Formula, Symmetry, System, Functional, Remark, Result
MgCdTe2, R3m, "Ag substituting for Mg (site 1 of 2), 1 in 8", DFT (r2SCAN), -, lattice constant a 4.590 Å; lattice constant c 45.24 Å; mean distance from the doped site to its 4 nearest neighbours 2.804 Å; change in volume per atom -0.397 %
AuPd2Si4, R-3m, -, DFT (r2SCAN), -, lattice constant a 3.886 Å; lattice constant c 26.27 Å
Ba2UMnO6, Fm-3m, "neutral Mn vacancy, 40-atom cell", TM, -, net spin moment of the cell 13 μB; largest spin moment on one atom 3.485 μB
MoO3-II, P21/m, "Bi substituting for Mo, 12.5% Bi", DFT (r2SCAN), -, net spin moment of the cell 1 μB
Al2InB2As5, P1, "V(B)^0 (site 1 of 2), 30-atom cell, from the pure elements", r2SCAN+D4, doubtful, formation energy 1.56 eV
Al5Ti, C2/m, "(010) surface, 17.1 Å film", v2-sregTM, -, work function 4.01 eV
Y4SbAsSe2, P2/m, "neutral Y vacancy (next to 2 As, 1 Sb and 3 Se), 32-atom cell", r2SCAN+SOC, -, density of states within about 0.4 eV of the Fermi level 0.283 states/eV per atom
HgI2, I41/amd, "sheet, 2 layers", PBEsol+D3(BJ), -, ionization potential 6.21 eV